Calculated properties

compound, method, remark, result
CdTe(110)/ZrMo₂O₈(001) interface, r2SCAN+rVV10, -, interfacial work of separation 0.36 J/m²; smallest cross-interface atomic separation 2.27 Å; dipole potential step across the interface -0.62 eV
Zr₃Te(100)/LaMg(100) interface, r2SCAN+rVV10, -, interfacial work of separation 2.28 J/m²; smallest cross-interface atomic separation 3.03 Å; contact potential Vc 0.74 eV
La₂SiO₅(101̄)/Ca₂Si(001) interface, r2SCAN+rVV10, -, interfacial work of separation 1.09 J/m²; smallest cross-interface atomic separation 2.27 Å; dipole potential step across the interface -0.15 eV
CdGeAs₂(110)/MgSiAs₂(110) interface, r2SCAN+rVV10, -, interfacial work of separation 0.95 J/m²; min. cross-interface atomic distance 2.35 Å; potential energy step across the interfacial dipole layer 0.12 eV
Hf₅Si₃(101̄0)/Y₂O₃(110) interface, r2SCAN+rVV10, this method failed a lab check: work of separation, interfacial work of separation 2.13 J/m²
Sb(0001) on IrO2(100) (rutile structure), r2SCAN+rVV10, this method failed its lab check, interfacial work of separation 1.56 J/m²; W_adh (upper limit 2 × metal surface energy) 0.60 J/m²; contact angle 0 °
Ta(100)/WC(101̄0) interface, r2SCAN+rVV10, -, interfacial work of separation 5.44 J/m²; smallest cross-interface atomic separation 2.07 Å; contact potential Vc -1.28 eV
Bi₄Si₃O₁₂(110)/In₂O₃(110) interface, r2SCAN+rVV10, -, interfacial work of separation 1.27 J/m²; smallest cross-interface atomic separation 2.07 Å; dipole potential step across the interface 0.88 eV
Cu(100)/V₃Sb(100) interface, r2SCAN+rVV10, -, interfacial work of separation 3.15 J/m²; smallest cross-interface atomic separation 2.54 Å; contact potential Vc 0.56 eV
GeSe(001)/LaTaO₄(001) interface, r2SCAN+rVV10, -, interfacial work of separation 0.47 J/m²; smallest cross-interface atomic separation 1.79 Å; dipole potential step across the interface 1.20 eV
Nb₃Au(110)/W₂C(010) interface, r2SCAN+rVV10, -, interfacial work of separation 5.70 J/m²; smallest cross-interface atomic separation 2.16 Å; contact potential Vc -0.45 eV
LaSe(100)/Ta₂B(211) interface, r2SCAN+rVV10, -, interfacial work of separation 2.23 J/m²; smallest cross-interface atomic separation 2.57 Å; contact potential Vc -2.24 eV
ZnSiAs₂(110)/ZnGeP₂(110) interface, r2SCAN+rVV10, -, interfacial work of separation 1.98 J/m²; min. cross-interface atomic distance 2.25 Å; potential energy step across the interfacial dipole layer -0.13 eV
TaB(010)/ScPO₄(110) interface, r2SCAN+rVV10, this method failed a lab check: work of separation, interfacial work of separation 1.76 J/m²
hexagonal C(0001)/TiC(100) interface, r2SCAN+rVV10, -, interfacial work of separation 0.42 J/m²; smallest cross-interface atomic separation 3.50 Å; contact potential Vc -0.33 eV
R-3c Al2O3(0001) on P-3m1 HfS2(0001), r2SCAN+rVV10, -, interfacial work of separation 0.42 J/m²; smallest cross-interface atomic separation 2.64 Å; dipole potential step across the interface 0.37 eV